Computed values

Compound; Symmetry; System; Method; Remark; Result
C19H13BrO3S; P-1, No. 2; N_O defect, site 2i at 0.28 0.72 0.01, in equilibrium with the phases into which the crystal would decompose; r2SCAN+rVV10 with HSE06 band edges; -; "defect formation energy at the valence band maximum (q = +1) 2.34 eV; defect formation energy at the valence band maximum (q = 0) 1.75 eV; defect formation energy at the valence band maximum (q = -1) 3.25 eV"
TiTeSe; P-3m1; random alloy; r2SCAN+rVV10; -; "alloy mixing energy E_mix 8.2 meV/atom; Ω (regular solution model) 0.049 eV per shared site; density ρ 5.63 g/cm^3; excess volume relative to Vegard's law 1.7 %"
AlNOZn(010); Pmc21, No. 26; Zn-terminated, with N beneath; DFT-r2SCAN; -; surface energy γ 1.75 J m⁻²
double perovskite InO6Sr2Ta; -; N_O defect, site 4e at 0.26 0.71 0.04; r2SCAN with HSE06 band edges; -; "ZPL energy for electron capture by the 0 charge state 3.75 eV; Franck–Condon shift for electron capture at charge 0 1.22 eV; avg. phonon energy (e⁻ capture at q = 0) 53 meV; lower bound to the Huang-Rhys S factor for electron capture at a centre in charge state 0 23.1; configuration-coordinate crossing-point barrier for electron capture by the 0 charge state 1.32 eV; free-to-bound emission peak (radiative electron capture, initial q = 0) 2.54 eV"
F6NiPd; R-3, No. 148; -; r2SCAN+U; -; "Pd–F nearest-neighbor distance 1.92 angstrom; Ni–F nearest-neighbor distance 1.99 angstrom"
GaPtSc4Zn2(0001); R-3m, No. 166; Zn-terminated, with Sc beneath and, on the other side, Sc-terminated, with Pt beneath; DFT-r2SCAN; -; "average surface energy 1.48 J m⁻²; directionally averaged mean tensile surface stress f 1.8 N/m"
BeMgP4Sn2; I-4, No. 82; V_Be defect; r2SCAN with HSE06 band edges; -; "number of unpaired electrons (q = +2) 0.00; number of unpaired electrons (q = +1) 1; number of unpaired electrons (q = 0) 0.00; number of unpaired electrons (q = -2) 0.00"
SiSeS; P21/c; P on Si's site, in the growth that favours it most; r2SCAN+rVV10 with HSE06 band edges; -; defect formation energy at mid-gap 0.99 eV
A15 SbTi3(110); -; Ti-terminated, with Ti and Ti beneath; DFT-r2SCAN; -; E_vac − E_F 3.42 eV
(GaxRh1−x)2O3 (x = 0.25); R-3c, No. 167; random solid solution; DFT-r2SCAN; -; atomic volume 10.4 Å^3/atom
MnPTa(001); Pnma, No. 62; Mn-terminated, with P beneath; DFT-r2SCAN; -; μ_loc (topmost Mn atoms) 3.88 μ_B
CaIn2S4 (calcium indium sulfide); Cccm, No. 66; In_S defect, site 8l at 0.21 0.93 0; r2SCAN with HSE06 band edges; further charges may be stable; "transition level (3+/+) above E_v 1.19 eV; transition level (3+/+) below E_c 1.92 eV; donor level (+/0) above E_v 2.07 eV; donor level (+/0) below E_c 1.04 eV; acceptor level (0/−) above E_v 2.50 eV; acceptor level (0/−) below E_c 0.61 eV"
AlPdRhZn; P4mm, No. 99; V_Rh^{0} defect, Rh-rich; DFT-r2SCAN; -; formation enthalpy 1.93 eV
Ba4N2F; R-3m; -; r2SCAN+rVV10; -; atomic volume 27.6 Å^3/atom
OPb2Zr6(001); P4/mnc, No. 128; Zr4O-terminated, with Zr2Pb2 beneath; DFT-r2SCAN; -; E_vac − E_F 3.82 eV
MgNiO3; R-3; (0001) surface, ending in Mg over 3 O; r2SCAN+U; -; "energy of filled surface states above the top of the valence band 0.51 eV; mean tensile surface stress (τ_11 + τ_22)/2 -1.2 N/m"
double perovskite strontium yttrium tantalate; -; Y_Sr defect, in the growth that favours it most; r2SCAN with HSE06 band edges; further charges may be stable; defect formation energy at mid-gap -0.88 eV
Bi4Ti3O12; Pc; Bi on Ti's site, site 2a at 0.83 0.25 0.49; r2SCAN with HSE06 band edges; -; "transition level (+/−) above E_v 1.76 eV; transition level (+/−) below E_c 2.08 eV"
GaGeO3; P-31m, No. 162; S_O defect, in the growth that favours it most; r2SCAN with HSE06 band edges; further charges may be stable; defect formation energy at the valence band maximum (q = 0) 1.12 eV
CuMg4O5; C2/m; (60-1) surface, ending in CuMg4O5 over CuMg4O5, from the bulk band edges; DFT-r2SCAN; -; electron affinity χ 2.96 eV
B3 beryllium telluride; -; V_Be defect, in the growth that favours it most; r2SCAN with HSE06 band edges; further charges may be stable; defect formation energy at mid-gap 0.53 eV
In4Pt3Sr2(10-10); P-62m, No. 189; PtIn-terminated, with Sr beneath; DFT-r2SCAN; -; surface energy γ 0.88 J m⁻²
Pa3Sb4; I-43d; (100) surface, ending in half a plane of Pa over 2 Sb; r2SCAN+rVV10; -; change in distance of the outermost Pa atoms from the slab midplane on relaxation -0.46 angstrom
Mg2NiO3(10-1); C2/m, No. 12; Mg2NiO3-terminated, with Mg2NiO3 beneath; r2SCAN+U; -; calculated E_gap at the surface 3.19 eV
Hf3O3N2; Cmcm; interstitial Hf; r2SCAN with HSE06 band edges; further charges may be stable; "number of unpaired electrons (q = +4) 0.00; number of unpaired electrons (q = +3) 1; number of unpaired electrons (q = +2) 0.00; number of unpaired electrons (q = +1) 1; number of unpaired electrons (q = 0) 0.00"
diamond cubic silicon; -; Al_Si–H_i center; DFT-HSE06; -; pairing energy (Al_Si^{-} + H_i^{+} → (Al_Si-H_i)^{0}, > 0 is attractive) 1.04 eV
MgSe2Zn; Pmn21, No. 31; Li_Zn defect, in the growth that favours it most; r2SCAN+rVV10 with HSE06 band edges; further charges may be stable; defect formation energy at mid-gap 0.12 eV
La2Ti2SiO9; C2/m; O vacancy, site 8j at 0.16 0.26 0.48, in the growth that favours it most; r2SCAN with HSE06 band edges; further charges may be stable; defect formation energy at mid-gap -2.32 eV
tetragonal silver gallium sulfide(110); -; S-terminated, with AgGa beneath; DFT-r2SCAN; -; change in distance of the outermost S atoms from the slab midplane on relaxation 0.36 angstrom
zinc-blende ZnSe; F-43m; Eu on Zn's site; r2SCAN with HSE06 band edges; further charges may be stable; "number of unpaired electrons (q = +1) 6; number of unpaired electrons (q = 0) 7"
Cu2HgSe2SiTe2(113); Fmm2, No. 42; Cu-terminated, with Se beneath and, on the other side, Te-terminated, with Si beneath; r2SCAN+rVV10; -; "average surface energy 0.48 J m⁻²; directionally averaged mean tensile surface stress f 0.3 N/m"
BaIrO6Sb(10-10); P312, No. 149; terminated by a half layer of BaO2, with Sb beneath, from the bulk band edges; DFT-HSE06; -; VBM depth below vacuum 5.55 eV